Simulation summary

Task: estimate the PBEsol result for NaKTaNbO6 (R3).
Answer: CBM effective mass 3.40 m₀